Calculated properties

optB88-vdW//r2SCAN+rVV10 gives the reaction O-H* + HfCpCl3 → O-HfCl3* + CpH (HfCpCl3 = trichloro(cyclopentadienyl)hafnium) at a full inhibitor layer of (dimethylamino)trimethylsilane (bound by SiMe3(NMe2) + H* → SiC3H9* + C2H7N; 2.8 per nm²), less one molecule per cell, on a-SiO2 slab with 4.1 surface OH per nm² (1.45 nm² cell) (remark: not checked against measurements; one patch of a glass that a learned potential made; the slab has a lower form) an ETS − E(separated reactants) of 0.44 eV, an Ea from the adsorbed state of 1.41 eV, a ΔE‡ shift of the TS level by the inhibitor (inhibited − uninhibited, best site on each) of 0.53 eV, an energy of the adsorbed products relative to the separated reactants of -0.77 eV and a reaction energy including product desorption, relative to the separated reactants of -0.21 eV. HSE06-D3(BJ)//r2SCAN+rVV10 gives the reaction N-[C2H6ClSi]* + Hf(NMe2)4 → N-Hf(NMe2)3* + [C2H6ClSi]NMe2 (Hf(NMe2)4 = tetrakis(dimethylamido)hafnium) at a full inhibitor layer of dichlorodimethylsilane (bound by SiMe2Cl2 + H* → SiC2H6Cl* + HCl; 2.6 per nm²) on non-crystalline Si3N4 with 4.3 surface NH2 and 4.3 surface NH per square nanometer (1.16 nm² cell) (remark: not checked against measurements; from a constrained structure, not a true saddle; its edge-sharing tetrahedra may be unusually reactive; one patch of a glass that a learned potential made; the slab has a lower form) an ETS − E(separated reactants) of 4.10 eV and an Ea from the adsorbed state of 4.93 eV. optB88-vdW//r2SCAN+rVV10 predicts that the reaction [C4H11O3Si]* + Mo(CO)6 → [C4H11O3Si]Mo(CO)5* + CO at a full inhibitor layer of butyltrihydroxysilane (bound by Si(nBu)(OH)3 + OH* → SiC4H11O3* + H2O; 3.6 per nm²), less one molecule per cell, on a-Al2O3 slab with 7.2 surface OH per nm² (1.11 nm² cell) (remark: not checked against measurements; one patch of a glass that a learned potential made; the reference layer relaxed to a lower form; the slab has a lower form) has an ETS − E(separated reactants) of 0.44 eV, an Ea from the adsorbed state of 1.37 eV, an energy of the adsorbed products relative to the separated reactants of -0.11 eV and a reaction energy including product desorption, relative to the separated reactants of 0.14 eV. r2SCAN+rVV10 predicts that the reaction Ru(acac)2(CO)2 → C12H13O6Ru* + H* (by C-H scission; Ru(acac)2(CO)2 = bis(acetylacetonato)dicarbonylruthenium) on bare W(110) surface (1.48 nm² cell) (remark: this method missed its lab check on barriers; a lower path may exist) has an ETS − E(separated reactants) of -4.38 eV. rev-vdW-DF2//r2SCAN+rVV10 predicts that the reaction Ru(tmm)(CO)3 → Ru(tmm)(CO)2* + CO* (Ru(tmm)(CO)3 = tricarbonyl(trimethylenemethane)ruthenium) at a full inhibitor layer of butanal (bound by butanal → C4H7O* + ½ H2; 3.8 per nm²) on bare Ru(0001) surface (1.57 nm² cell) (remark: not checked against measurements; the inhibitors move aside, over an unknown barrier; the top may be a constrained point on the way into the layer) has an ETS − E(separated reactants) of 1.59 eV and a ΔE‡ shift of the TS level by the inhibitor (inhibited − uninhibited, best site on each) of 4.92 eV. ωB97M-V//r2SCAN+rVV10 gives the reaction Hf(NMe2)4 → HfC8H24N4(H)* (in which the surface's O-H bond parts, with what it took from the surface in brackets; Hf(NMe2)4 = tetrakis(dimethylamido)hafnium) at a full inhibitor layer of trimethoxy(phenyl)silane (bound by SiPh(OMe)3 + H* → SiC8H11O2* + CH4O; 2.5 per nm²) on amorphous HfO2 with 6.7 OH per nm² (1.19 nm² cell) (remark: not checked against measurements; a surface atom is drawn up, over an unknown barrier; an unconfirmed saddle; one patch of a glass that a learned potential made) an ETS − E(separated reactants) of 0.76 eV, an Ea from the adsorbed state of 1.75 eV and a ΔE‡ shift of the TS level by the inhibitor (inhibited − uninhibited, best site on each) of 3.41 eV.